First-principles data

Cu2O(100) with 5.6 bridging OH per nm² (a model of copper's native oxide) versus amorphous SiO2 with 4.1 OH per nm², initial uptake of HfCl4 after the inhibitor ethanol (100 Pa; a layer with a one-molecule gap in each cell wherever it stays), precursor at 10 Pa; transition-state theory on optB88-vdW//r²SCAN+rVV10 (no better than guessing on published processes) (remark: r2SCAN+rVV10 missed its lab check on sticking probabilities; first steps on ideal surfaces, not a film's selectivity; one patch of a glass that a learned potential made; the limits are for a further step that takes 1 s or no time; the slab has a lower form; this approach missed its lab check on selectivity; uptake on oxidised Cu may be too low); log₁₀ of uptake rate on oxidized Cu over SiO2 (lower limit, 150 °C): -3.3; log₁₀ of uptake rate on oxidized Cu over SiO2 (lower limit, 250 °C): -3.5; log₁₀ of uptake rate on oxidized Cu over SiO2 (lower limit, 350 °C): -3.5; upper limit of log10 of the uptake rate on oxidised Cu over that on SiO2 at 150 °C: 0.0; upper limit of log10 of the uptake rate on oxidised Cu over that on SiO2 at 250 °C: 0.0; upper limit of log10 of the uptake rate on oxidised Cu over that on SiO2 at 350 °C: -0.1